* periclase (magnesium oxide), N–Ga complex (NO–GaMg), net charge 0 e: r2SCAN meta-GGA (remark: such values missed their lab check, which had only other elements; the frozen core may make Mg's shifts 10 to 20% too large) initial-state Mg 2p BE shift vs. the perfect crystal (avg. of 4 atoms, 2.3 Å from defect center) -0.34 eV, initial-state Mg 2p core-level binding energy shift relative to the pristine crystal for an atom 3.1 Å from the defect center -0.17 eV, initial-state Mg 2p BE shift vs. the perfect crystal (avg. of 4 atoms, 3.2 Å from defect center) 0.07 eV